Simulation summary

transition-state theory on ωB97M-V//r²SCAN+rVV10 gives the reaction Ru(chd)(CO)3 → RuC9H8O3(NH2)* (in which the surface's Si-N bond parts, with what it took from the surface in brackets; Ru(chd)(CO)3 = tricarbonyl(1,3-cyclohexadiene)ruthenium) at a full inhibitor layer of acetic acid (bound by AcOH + NH2* → C2H3O2* + NH3; 4.3 per nm²), less one molecule per cell, on a-Si3N4 with 4.3 NH2/nm² and 4.3 NH/nm² (A = 1.16 nm², P = 10 Pa) (remark: not checked against measurements; its edge-sharing tetrahedra may be unusually reactive; one patch of a glass that a learned potential made; the product can fall back, so it assumes a further step that takes 1 s; the slab has a lower form; with estimated vibrations) a log10(net TOF / s⁻¹) at 150 °C, without competing reactions of -11.0, a log10(net TOF / s⁻¹) at 250 °C, without competing reactions of -9.6 and a log10(net TOF / s⁻¹) at 350 °C, without competing reactions of -9.7. transition-state theory on r²SCAN+rVV10 gives the reaction RuCp2 → C10H9Ru* + H* (by C-H scission; RuCp2 = bis(cyclopentadienyl)ruthenium) at a full inhibitor layer of trimethoxy(propyl)silane (bound by Si(nPr)(OMe)3 → SiC6H15O3* + ½ H2; 1.9 per nm²) on clean Ru(0001) surface (A = 1.57 nm², P = 10 Pa) (remark: not checked against measurements; assumes that the H is carried off; the inhibitors move aside, over an unknown barrier; with estimated vibrations) a log10(net TOF / s⁻¹) at 150 °C, without competing reactions of -1.6, a log10(net TOF / s⁻¹) at 250 °C, without competing reactions of -1.4 and a log10(net TOF / s⁻¹) at 350 °C, without competing reactions of -1.2. transition-state theory on ωB97M-V//r²SCAN+rVV10 predicts that the reaction [C6H6N]* + Mo(NtBu)2(NMe2)2 → NMe2* + [C6H6N]Mo(NtBu)2(NMe2) (Mo(NtBu)2(NMe2)2 = bis(tert-butylimido)bis(dimethylamido)molybdenum) at a full inhibitor layer of aniline (bound by aniline + OH* → C6H6N* + H2O; 4.5 per nm²) on amorphous Al2O3 with 7.2 OH/nm² (A = 1.11 nm², P = 10 Pa) (remark: not checked against measurements; a higher saddle may lie on the way; a surface atom is drawn up, over an unknown barrier; an inhibitor lifts off the surface, over an unknown barrier; crowded by its periodic images; from a constrained structure, not a true saddle; includes a rearrangement of the surface; one patch of a glass that a learned potential made; the slab has a lower form; the top may be a constrained point on the way into the layer; with estimated vibrations) has a log10(net TOF / s⁻¹) at 150 °C, without competing reactions of -41.6, a log10(net TOF / s⁻¹) at 250 °C, without competing reactions of -33.2 and a log10(net TOF / s⁻¹) at 350 °C, without competing reactions of -27.6. transition-state theory on rev-vdW-DF2//r²SCAN+rVV10 predicts that the reaction O-[C3H9Si]* + HfCp(NMe2)3 → O-Hf(C5H5)(NMe2)2* + [C3H9Si]NMe2 (HfCp(NMe2)3 = (cyclopentadienyl)tris(dimethylamido)hafnium) at a full inhibitor layer of (dimethylamino)trimethylsilane (bound by SiMe3(NMe2) + H* → SiC3H9* + C2H7N; 2.8 per nm²) on amorphous SiO2 with 4.1 OH per nm² (1.45 nm² cell, gas at 10 Pa) (remark: not checked against measurements; an unconfirmed saddle; one patch of a glass that a learned potential made; the slab has a lower form; with estimated vibrations) has a log10(net TOF / s⁻¹) at 150 °C, without competing reactions of -33.9, a log10(net TOF / s⁻¹) at 250 °C, without competing reactions of -28.4 and a log10(net TOF / s⁻¹) at 350 °C, without competing reactions of -24.6. transition-state theory on r²SCAN+rVV10 gives the reaction Mo(PhEt)2 → C16H19Mo* + H* (by C-H scission; Mo(PhEt)2 = bis(ethylbenzene)molybdenum) at a full inhibitor layer of 3-hexyne (bound by hexyne → C6H9* + ½ H2; 3.3 per nm²), less one molecule per cell, on clean Mo(110) surface (A = 1.54 nm², P = 10 Pa) (remark: not checked against measurements; a structure isn't fully relaxed; assumes that the H is carried off; with estimated vibrations) a log10(net TOF / s⁻¹) at 150 °C, without competing reactions of 1.6, a log10(net TOF / s⁻¹) at 250 °C, without competing reactions of 0.8 and a log10(net TOF / s⁻¹) at 350 °C, without competing reactions of 0.4. transition-state theory on rev-vdW-DF2//r²SCAN+rVV10 predicts that the reaction Hf(NMe2)4 → Hf(NMe2)3* + NMe2* (Hf(NMe2)4 = tetrakis(dimethylamido)hafnium) at a full inhibitor layer of CF3COOH (bound by CF3COOH → C2O2F3* + ½ H2; 6.1 per nm²) on clean Cu(111) surface (A = 1.48 nm², P = 10 Pa) (remark: not checked against measurements; a lower path may exist; from a constrained structure, not a true saddle; the adsorbed precursor is ionized, so this holds only at about one per cell; the final products' energy is unknown; the inhibitors move aside, over an unknown barrier; with estimated vibrations) has a log10(net TOF / s⁻¹) at 150 °C, without competing reactions of -56.9, a log10(net TOF / s⁻¹) at 250 °C, without competing reactions of -47.0 and a log10(net TOF / s⁻¹) at 350 °C, without competing reactions of -40.3. transition-state theory on HSE06-D3(BJ)//r²SCAN+rVV10 gives the reaction O-H* + MoCl5 → O-MoCl4* + HCl at a full inhibitor layer of acetylacetone (enol) (bound by Hacac + OH* → C5H7O2* + H2O; 3.3 per nm²), less one molecule per cell, on amorphous HfO2 with 6.7 OH/nm² (A = 1.19 nm², P = 10 Pa) (remark: not checked against measurements; its electronic state is in doubt; one patch of a glass that a learned potential made; with estimated vibrations) a log10(net TOF / s⁻¹) at 250 °C, without competing reactions of 4.0, a log10(net TOF / s⁻¹) at 400 °C, without competing reactions of 3.2 and a log10(net TOF / s⁻¹) at 550 °C, without competing reactions of 2.6. transition-state theory on rev-vdW-DF2//r²SCAN+rVV10 gives the reaction [C5H7O2]* + Ru(EtCp)2 → EtCp* + [C5H7O2]Ru(EtCp)* (Ru(EtCp)2 = bis(ethylcyclopentadienyl)ruthenium) at a full inhibitor layer of acetylacetone (enol) (bound by Hacac → C5H7O2* + ½ H2; 2.7 per nm²) on clean W(110) surface (A = 1.48 nm², P = 10 Pa) (remark: not checked against measurements; from a constrained structure, not a true saddle; the final products' energy is unknown; with estimated vibrations) a log10(net TOF / s⁻¹) at 150 °C, without competing reactions of -56.2, a log10(net TOF / s⁻¹) at 250 °C, without competing reactions of -45.8 and a log10(net TOF / s⁻¹) at 350 °C, without competing reactions of -38.7. transition-state theory on rev-vdW-DF2//r²SCAN+rVV10 gives the reaction Et2S → C2H5S* + C2H5* (Et2S = diethyl sulfide) on clean (100) surface of TiN (A = 1.16 nm², P = 10 Pa) (remark: this method missed its lab check on sticking probabilities; the product can fall back, so it assumes a further step that takes 1 s) a log10(net TOF / s⁻¹) at 150 °C, without competing reactions of -1.0, a log10(net TOF / s⁻¹) at 250 °C, without competing reactions of -0.8, a log10(net TOF / s⁻¹) at 350 °C, without competing reactions of -2.4 and a log10(net TOF / s⁻¹) at 450 °C, without competing reactions of -3.7. transition-state theory on optB88-vdW//r²SCAN+rVV10 gives the reaction O-H* + MoO2Cl2 → O-MoO2Cl* + HCl at a full inhibitor layer of trimethoxy(propyl)silane (bound by Si(nPr)(OMe)3 + H* → SiC5H13O2* + CH4O; 2.3 per nm²), less one molecule per cell, on hydroxylated monoclinic ZrO2(-111), with 4.5 bridging OH per nm² (1.33 nm² cell, gas at 10 Pa) (remark: not checked against measurements; an unconfirmed saddle; with estimated vibrations) a log10(net TOF / s⁻¹) at 250 °C, without competing reactions of 4.2, a log10(net TOF / s⁻¹) at 400 °C, without competing reactions of 4.2 and a log10(net TOF / s⁻¹) at 550 °C, without competing reactions of 4.1. transition-state theory on optB88-vdW//r²SCAN+rVV10 predicts that the reaction O-H* + Ru(EtCp)2 → O-Ru(EtCp)* + EtCpH (Ru(EtCp)2 = bis(ethylcyclopentadienyl)ruthenium) at a full inhibitor layer of acetylacetone (enol) (bound by Hacac + OH* → C5H7O2* + H2O; 2.8 per nm²) on wurtzite-structure (B4) CoO(0001) with 5.7 bridging OH per nm², standing in for the native oxide of cobalt (A = 1.40 nm², P = 10 Pa) (remark: not checked against measurements; a higher saddle may lie on the way; an unconfirmed saddle; other bonds change too; this method nearly closes the oxide's gap; with estimated vibrations) has a log10(net TOF / s⁻¹) at 150 °C, without competing reactions of -34.7, a log10(net TOF / s⁻¹) at 250 °C, without competing reactions of -28.3 and a log10(net TOF / s⁻¹) at 350 °C, without competing reactions of -23.9. transition-state theory on optB88-vdW//r²SCAN+rVV10 gives the reaction MoO2Cl2 → MoO2Cl* + Cl* at a full inhibitor layer of acetylacetone (enol) (bound by Hacac → C5H7O2* + ½ H2; 2.4 per nm²), less one molecule per cell, on clean Pt(111) surface (A = 1.67 nm², P = 10 Pa) (remark: not checked against measurements; the product can fall back, so it assumes a further step that takes 1 s; with estimated vibrations) a log10(net TOF / s⁻¹) at 250 °C, without competing reactions of 0.1, a log10(net TOF / s⁻¹) at 400 °C, without competing reactions of -1.7 and a log10(net TOF / s⁻¹) at 550 °C, without competing reactions of -3.7. transition-state theory on r²SCAN+rVV10 gives the reaction [C5H7O2]* + Ru(tmm)(CO)3 → [C5H7O2]Ru(tmm)(CO)2* + CO (Ru(tmm)(CO)3 = tricarbonyl(trimethylenemethane)ruthenium) at a full inhibitor layer of acetylacetone (enol) (bound by Hacac + OH* → C5H7O2* + H2O; 3.1 per nm²) on amorphous Ta2O5 with 4.7 OH/nm² (A = 1.27 nm², P = 10 Pa) (remark: not checked against measurements; an unconfirmed saddle; one patch of a glass that a learned potential made; the slab has a lower form; with estimated vibrations) a log10(net TOF / s⁻¹) at 150 °C, without competing reactions of -19.3, a log10(net TOF / s⁻¹) at 250 °C, without competing reactions of -15.7 and a log10(net TOF / s⁻¹) at 350 °C, without competing reactions of -13.3. transition-state theory on HSE06-D3(BJ)//r²SCAN+rVV10 gives the reaction O-H* + Ru(tmm)(CO)3 → O-Ru(CO)3(tmm·H)* (Ru(tmm)(CO)3 = tricarbonyl(trimethylenemethane)ruthenium) at a full inhibitor layer of (dimethylamino)trimethylsilane (bound by SiMe3(NMe2) + H* → SiC3H9* + C2H7N; 3.4 per nm²) on amorphous InGaZnO4 with 6.9 OH/nm² (A = 1.16 nm², P = 10 Pa) (remark: not checked against measurements; a surface atom is drawn up, over an unknown barrier; from a constrained structure, not a true saddle; one patch of a glass that a learned potential made; the final products' energy is unknown; the slab has a lower form; with estimated vibrations) a log10(net TOF / s⁻¹) at 150 °C, without competing reactions of -39.1, a log10(net TOF / s⁻¹) at 250 °C, without competing reactions of -31.7 and a log10(net TOF / s⁻¹) at 350 °C, without competing reactions of -26.8. transition-state theory on optB88-vdW//r²SCAN+rVV10 gives the reaction O-[C3H9Si]* + MoCl5 → O-MoCl4* + [C3H9Si]Cl at a full inhibitor layer of (dimethylamino)trimethylsilane (bound by SiMe3(NMe2) + H* → SiC3H9* + C2H7N; 2.5 per nm²), less one molecule per cell, on disordered RuO2 layer on Ru(0001), with 3.8 OH per nm² (a model of ruthenium's native oxide) (1.57 nm² cell, gas at 10 Pa) (remark: not checked against measurements; a surface atom is drawn up, over an unknown barrier; an unconfirmed saddle; its electronic state is in doubt; one patch of a glass that a learned potential made; other bonds change too; with estimated vibrations) a log10(net TOF / s⁻¹) at 250 °C, without competing reactions of -10.2, a log10(net TOF / s⁻¹) at 400 °C, without competing reactions of -7.2 and a log10(net TOF / s⁻¹) at 550 °C, without competing reactions of -6.2. transition-state theory on r²SCAN+rVV10 gives the reaction [C5H7O2]* + Hf(NMe2)4 → NMe2* + [C5H7O2]Hf(NMe2)3* (Hf(NMe2)4 = tetrakis(dimethylamido)hafnium) at a full inhibitor layer of acetylacetone (enol) (bound by Hacac → C5H7O2* + H*; 2.6 per nm²) on bare C54-TiSi2(001) (1.57 nm² cell, gas at 10 Pa) (remark: not checked against measurements; from a constrained structure, not a true saddle; other bonds change too; the product can fall back, so it assumes a further step that takes 1 s; the slab has a lower form; with estimated vibrations) a log10(net TOF / s⁻¹) at 150 °C, without competing reactions of -23.4, a log10(net TOF / s⁻¹) at 250 °C, without competing reactions of -22.6 and a log10(net TOF / s⁻¹) at 350 °C, without competing reactions of -21.9.